Simulation summary

compound & case & method & remark & change in the ferromagnetic slab's spin moment on coating [μB per molecule] \\
\hline
clean cobalt (0001) surface & ordered monolayer of the alkyne C20H38 (R-C≡CH → RCC* + ½ H2, R = octadecyl), packing density 4.76 molecules/nm², 1 per supercell & optB88-vdW on rev-vdW-DF2 geometries & not checked against measurements; uncertain by about 0.2 μB & -2.0 \\
clean nickel (111) surface & ordered monolayer of the carboxylic acid C3H6O2 (R-COOH → RCOO* + ½ H2, R = ethyl), packing density 4.81 molecules/nm², 1 per supercell & rev-vdW-DF2 & not checked against measurements; uncertain by about 0.2 μB & 0.2 \\